formula, space group, case, theory, result
Au2HPS4, P1, +3% biaxial strain in the (001) plane, GGA-PBEsol, lowest optical phonon at the zone centre (negative if imaginary) 42.68 cm⁻¹; mean electronic relative permittivity 5.874; long-wavelength refractive index (mean over directions) 2.424
Be2CuInTe4, I-42m, -, PET-OMat-S (machine-learned potential), volume 26.7 Å³ per atom